Simulation summary

crystal  symmetry  system  theory  remark  result
Ba6 Bi2 N1 Sb1  P21/c  -  r2SCAN shifted to the HSE06 gap + SOC  -  index of refraction at 589 nm for light polarized 18° from the c-axis 3.56; refractive index along the b axis at 589 nm 3.77; refractive index at 589 nm for light polarized at 16° to a 3.75
Ca1 La3 Ru1  Cm  -  r2SCAN  -  unscreened plasma frequency 1.72 eV; rms Fermi velocity ⟨v_F²⟩^(1/2) 2.16 ×10⁵ m/s; ρ_0λ product 39.7 ×10⁻¹⁶ Ω m²; lowest plasma frequency ω_p 1.50 eV; maximum plasma energy ħω_p 1.89 eV; ρ_0λ along the best axis 36.4 ×10⁻¹⁶ Ω m²
Pt1 Zr4  I4/m  -  r2SCAN  -  electric field gradient V_zz at Zr 5.38 ×10²¹ V/m²; asymmetry parameter of the electric field gradient at Zr 0.07; magnitude of C_Q(Zr) 22.9 MHz; frequency of the uppermost Zr NQR line 6.87 MHz
Np3 Te4  I-43d  237Np Mössbauer spectrum  r2SCAN+rVV10  -  δ(Np) relative to NpAl2 32 mm/s
Au1 Bi4 Mg10  I4/m  -  r2SCAN+rVV10  -  position of the reflectivity dip 430 nm; reflectivity at the bottom of the spectral dip 41 %
Ge1 K1 S4 Sc1  P21/m  -  r2SCAN+rVV10  -  effective electron mass in the b direction 0.56 m0; electron mass 3° off the a-axis 1.3 m0; electron effective mass along a direction 3° from the reciprocal axis c* 22 m0
Br3 Eu1 K1  Cmcm  -  r2SCAN+rVV10  -  volume 33.7 Å^3/atom
C2 Dy1 W1  Pnma  -  r2SCAN  -  elastic tensor component C11 404 GPa; elastic tensor component C12 138 GPa; elastic tensor component C13 146 GPa; elastic tensor component C22 321 GPa; elastic tensor component C23 154 GPa; elastic tensor component C33 392 GPa
Fe1 Ir1 Nb1 Ni1  Pmmm  -  r2SCAN  -  elastic tensor component C11 298 GPa; elastic tensor component C12 183 GPa; elastic tensor component C13 166 GPa; elastic tensor component C22 338 GPa; elastic tensor component C23 190 GPa; elastic tensor component C33 393 GPa
C18H20CuN6O8  P-1  -  r2SCAN+rVV10  -  elastic tensor component C11 30.9 GPa; elastic tensor component C12 11.2 GPa; elastic tensor component C13 25.6 GPa; elastic tensor component C22 26.9 GPa; elastic tensor component C23 26.0 GPa; elastic tensor component C33 152 GPa
Al3 C3 Cr4 W2  C2/c  -  r2SCAN  -  occupation n_5d per W atom 4.9; barycentre of the filled part of the W 5d band referenced to the Fermi energy -3.93 eV; occupation n_3d per Cr atom 5.1; barycentre of the filled part of the Cr 3d band referenced to the Fermi energy -2.67 eV; occupation n_3p per Al atom 2.2; barycentre of the filled part of the Al 3p band referenced to the Fermi energy -4.02 eV
Ba2 Nb1 O6 Tm1  Fm-3m  -  r2SCAN shifted to the HSE06 gap  4f levels left out  zero-frequency electronic refractive index 2.06; ε_∞ 4.24; refractive index at 589 nm 2.11; Abbe number 31; direct optical absorption onset E_onset at 1 μm⁻¹ 4.73 eV; computed absorption edge offset above E_g 0.23 eV